Simulation summary

orthorhombic ScZr2Au3Al3 [Amm2], +1% biaxial strain in the (001) plane by PBEsol => atomic volume 18.4 A^3/atom
cubic Ti3GaC [Pm-3m], -1.5% biaxial strain in the (001) plane by vdW-DF => atomic volume 14.6 A^3/atom
hexagonal LiS [P63/mmc] by PBEsol => atomic volume 16.0 A^3/atom
tetragonal ZnAl2Se2S2 [P-4] by PET-OMat-S (machine-learned potential) => atomic volume 23.1 A^3/atom
tetragonal Zr8Mo [I4/mmm] by MACE-MPA-0 (machine-learned potential) => atomic volume 22.5 A^3/atom
Sc4PSeS2 [Cmmm] by r²SCAN => atomic volume 18.8 A^3/atom
Hf2BiAs [R-3m] by PET-MAD-S 1.6 (machine-learned potential) => atomic volume 22.5 A^3/atom
SrTe3 [P-421m], at 1 GPa by PBEsol => atomic volume 30.3 A^3/atom